Simulation summary

## Ba5Bi2O2 (space group P4/mmm)
the study of doping limits (r²SCAN+rVV10, against HSE06's band edges) results
n-type doping limit below the conduction band minimum: -0.99 eV

## zinc-blende aluminum arsenide
the study of doping limits (r²SCAN+rVV10, against HSE06's band edges) results
n-type doping limit below the conduction band minimum: -0.56 eV
lowest Fermi level attainable by p-type doping, referenced to the VBM: -0.34 eV
higher of the two doping limits, each measured into the gap from its band edge: -0.34 eV

## SnTe3Tl4 (space group I4/mcm)
the study of doping limits (r²SCAN+rVV10, against HSE06's band edges) results
n-type doping limit below the conduction band minimum: 0.42 eV

## Cu2Se3SiTeZn (space group Cm)
the study of doping limits (r²SCAN+rVV10, against HSE06's band edges) results
n-type doping limit below the conduction band minimum: 0.99 eV

## Ti2Sn3O10 (space group Cmm2)
the study of doping limits (r²SCAN+rVV10, against HSE06's band edges) results
n-type doping limit below the conduction band minimum: -0.22 eV
lowest Fermi level attainable by p-type doping, referenced to the VBM: 1.33 eV

## thallium gallium diselenide (space group I4/mcm)
the study of doping limits (r²SCAN+rVV10, against HSE06's band edges) results
n-type doping limit below the conduction band minimum: -0.29 eV

## Cu2GeTeS2 (space group Imm2)
the study of doping limits (r²SCAN+rVV10, against HSE06's band edges) results
n-type doping limit below the conduction band minimum: 0.22 eV
lowest Fermi level attainable by p-type doping, referenced to the VBM: -0.54 eV
higher of the two doping limits, each measured into the gap from its band edge: 0.22 eV

## ErVO4 (space group I41/a)
the study of doping limits (r²SCAN, against HSE06's band edges) results
n-type doping limit below the conduction band minimum: -0.31 eV
lowest Fermi level attainable by p-type doping, referenced to the VBM: 1.23 eV

## CdMg2O3 (space group P-3m1)
the study of doping limits (r²SCAN+rVV10, against HSE06's band edges) results
n-type doping limit below the conduction band minimum: 0.34 eV
lowest Fermi level attainable by p-type doping, referenced to the VBM: 0.53 eV

## O5SeZn2 (space group C2/c)
the study of doping limits (r²SCAN, against HSE06's band edges) results
n-type doping limit below the conduction band minimum: 0.06 eV

## AlN2Y (space group Pna2_1)
the study of doping limits (r²SCAN, against HSE06's band edges) results
n-type doping limit below the conduction band minimum: -0.31 eV
lowest Fermi level attainable by p-type doping, referenced to the VBM: 0.30 eV

## Ca2ZrO4 (space group Pbam)
the study of doping limits (r²SCAN, against HSE06's band edges) results
n-type doping limit below the conduction band minimum: 0.35 eV
lowest Fermi level attainable by p-type doping, referenced to the VBM: 1.56 eV